Calculated properties

KAgSe (space group P4/nmm) by r²SCAN, of the electrons alone, at long wavelengths => birefringence 0.251, refractive index 2.349
Cl3GaTeZn (space group C2/m, monoclinic) by r²SCAN, of the electrons alone, at long wavelengths => birefringence 0.313, refractive index 1.989